Simulation summary

According to r2SCAN meta-GGA, Y at the coincidence interface of Cu(111) with N-terminated TiN(111) (most stable site, one solute atom per 0.66 nm², matched at 4:3 surface cells, rotated by 30°, TiN strained by -2.4% and -2.4%) (remark: an idealized interface, with no sites tried inside the TiN; the two sides sheared, so it depends on the coverage) has a shortest Y–N interatomic distance involving the solute of 2.22 Å, a shortest Y–Cu interatomic distance involving the solute of 2.61 Å, a shortest Y–Ti interatomic distance involving the solute of 3.05 Å, a Bader charge of the Y solute of 1.72 e and a Voronoi volume of the Y solute of 12.3 Å3.